DFT results

## ordered In$_{0.25}$Al$_{0.75}$P$_{0.75}$As$_{0.25}$ [P3m1, no. 156]
PET-OMat-S (machine-learned potential) results
V/N: 22.8 A^3/atom

## mitrofanovite Pt3Te4 [R-3m]
vdW-DF-C09 results
remark: doubtful: it includes the strain energy of another functional's geometry
ΔH$_{f}$: -0.06 eV per atom

## ordered MgSe$_{0.5}$Te$_{0.5}$ [R$\bar{3}$m, no. 166], uniaxial strain ε = -0.5% along [1$\bar{1}$00]
DD-RSH-CAM results
computed energy gap: 1.15 eV

## TaMoRu3Co3 [P4mm]
SevenNet-0 (machine-learned potential) results
remark: without LO-TO splitting
highest optical phonon frequency at Γ: 226 cm-1

## RhCu$_{2}$Al [I4/mmm, no. 139]
WC results
ΔH$_{f}$: -0.33 eV per atom

## Au$_{2}$ZnSiO$_{4}$ [I$\bar{4}$, no. 82]
r²SCAN+D3(BJ) results
remark: doubtful: it includes the strain energy of another functional's geometry
ΔH$_{f}$: -1.27 eV per atom

## LiCdInSe$_{3}$ [Cm, no. 8], (001) in-plane biaxial strain of +1.2%
PBEsol results
remark: doubtful
static dielectric constant κ: 10.0

## FeMn$_{4}$Ni$_{4}$ [I4/mmm, no. 139]
BEEF-vdW results
remark: not the ground state; doubtful: it includes the strain energy of another functional's geometry
ΔH$_{f}$: 0.08 eV per atom